We ran DFT-PBEsol on the band of the umbrella of CH3 bonded to N (mixed with the antisymmetric deformation of CH3 bonded to Si; 4 modes per cell) at the reacting site after the step SiMe2(NMe2)2 → SiMe2(NMe2)* + NMe2* on clean monoclinic HfO2(-111) surface (1.3 nm² supercell) (remark: not checked against measurements; the product may have lower forms) and found that its infrared intensity (per cell, field normal to the surface) is 2.0 km/mol.
We ran DFT-PBEsol on the band of the O-H stretch of hydrogen-bonded OH bonded to Hf and Si (one mode per cell) at the reacting site before the step O-HfCl3* + HCOOH → O-HfCl2(O2CH)* + HCl (earlier: HfCl4 binds at O-H and loses Cl as HCl) on α-cristobalite SiO2(101) with 4.9 single silanols per nm² (1.6 nm² cell) (remark: not checked against measurements; rough, from few k-points) and found that its infrared intensity (per cell, summed over both in-plane directions) is 870 km/mol.
We ran DFT-PBEsol on the band of the umbrella of SiH3 bonded to Ge (one mode per cell) at the reacting site after the step SiH4(g) → SiH3* + H* (at the two atoms of one dimer (bare Ge and bare Ge)) on otherwise Cl-passivated Ge(001)-(2×1) surface (2.6 nm² supercell) (remark: not checked against measurements; the product may have lower forms; rough, from few k-points) and found that its infrared intensity (per cell, summed over both in-plane directions) is 160 km/mol.
When the band of the C-H stretch of CH3 bonded to C (the higher in wavenumber of 2 such; one mode per cell) at the reacting site before the step Et* + H* → C2H6 (earlier: C2H6 dissociates at a bond to H) on bare Mo(110) surface (1.1 nm² supercell) is calculated with rev-vdW-DF2 (remark: not checked against measurements), the infrared intensity (per cell, field normal to the surface) is 6.9 km/mol.
We ran DFT-PBEsol on the band of the bend of CH bonded to two C and Ru (mixed with the C-C stretch of CH bonded to two C and Ru; the highest in wavenumber of 7 such; one mode per cell) at the reacting site after the step C5H5* → C5H4* + H* (earlier: Cp is adsorbed alone) on bare Ru(0001) surface (1.0 nm² supercell) (remark: not checked against measurements; the product may have lower forms) and found that its infrared intensity (per cell, field normal to the surface) is 0.0 km/mol.
When the band of the scissor of SiH2 bonded to two O (mixed with the Si-O stretch of O bonded to Ga and Si; one mode per cell) at the reacting site after the step O-SiH3* + H2O → O-SiH2(OH)* + H2 (earlier: SiH3(NiPr2) binds at O-H and loses NiPr2 as HNiPr2) on a-InGaZnO4 with 6.9 surface OH sites per nm² (1.2 nm² supercell) is calculated with r2SCAN+rVV10 (remark: not checked against measurements; one small patch, and a learned potential made the glass; the product may have lower forms), the infrared intensity (per cell, field normal to the surface) is 11 km/mol.
When the band of the twist of BH2 bonded to B and N (one mode per cell) at the reacting site after the step N-H* + B2H6 → N-B2H5* + H2 on β-Si3N4(0001) with 6.0 NH2 and 6.0 NH per nm² (1.5 nm² cell) is calculated with DFT-PBEsol (remark: not checked against measurements; the product may have lower forms; rough, from few k-points), the infrared intensity (per cell, summed over both in-plane directions) is 38 km/mol.
When the band of the antisymmetric Ga-F stretch of F bonded to two Ga (4 modes per cell) on fluorinated β-Ga2O3(010), with 2.9 terminal F and 8.7 bridging F per nm² (1.4 nm² cell) is calculated with rev-vdW-DF2 (remark: not checked against measurements), the infrared intensity (per cell, field normal to the surface) is 55 km/mol.
We ran DFT-PBEsol on the band of the Si-H stretch of SiH bonded to three Si (2 modes per cell) at the reacting site before the step O-H* + O-MoO2Cl* → (O)2MoO2* + HCl (earlier: MoO2Cl2 binds at O-H and loses Cl as HCl) on fully passivated Si(100)-2×1 with one OH on each dimer atom along one side of the row and one H on each along the other (1.2 nm² supercell) (remark: not checked against measurements; another conformer than in r2SCAN+rVV10; rough, from few k-points) and found that its infrared intensity (per cell, summed over both in-plane directions) is 31 km/mol.
We ran DFT-PBEsol on the band of the symmetric Si-C stretch of CH3 bonded to Si (mixed with the Al-O stretch of O bonded to three Al and Si; one mode per cell) at the reacting site after the step SiMe3(NMe2) → SiMe3* + NMe2* on bare α-Al2O3(0001) (1.4 nm² cell) (remark: not checked against measurements; other bonds also changed, which the equation doesn't show; the product may have lower forms) and found that its infrared intensity (per cell, field normal to the surface) is 3.6 km/mol.
We ran rev-vdW-DF2 on the band of the Ir-O stretch of O bonded to Ir and Mo (one mode per cell) at the reacting site after the step MoO2Cl* → MoO2* + Cl* (earlier: MoO2Cl2 dissociates at its bond to Cl) on bare Ir(111) surface (1.0 nm² supercell) (remark: not checked against measurements; the product may have lower forms) and found that its infrared intensity (per cell, field normal to the surface) is 5.5 km/mol.
When the band of the wag of SH2 bonded to Zn (mixed with the rock of SH2 bonded to Zn; the 2nd highest in wavenumber of 3 such; one mode per cell) at the reacting site after the step S-H* + MoO2Cl2 → S-MoO2Cl* + HCl on zincblende ZnS(110) surface with one H2S adsorbed per surface Zn atom and 1/3 of the molecules dissociated to SH + H (1.2 nm² supercell) is calculated with rev-vdW-DF2 (remark: not checked against measurements; the product may have lower forms), the infrared intensity (per cell, field normal to the surface) is 1.3 km/mol.